Q: What does r2SCAN+rVV10 give for a free-standing (111) film of 5 cation layers cut from polar orthorhombic (Pca21) HfO2 (polar axis c, with 5 H2O taken up on each face per 45 Å² cell) (remark: not checked against measurements; some molecules are loosely bound and turn easily; sensitive to the arrangement of H; the k-mesh can miss a band edge)?
A: The ionization energy at the positive polar face is 4.41 eV, the ionization energy of the negative polar surface is 7.61 eV, the P+ surface electron affinity is 1.13 eV, the electron affinity of the negative polar surface is 4.33 eV and the calculated energy band gap (counting any surface states) is 3.3 eV.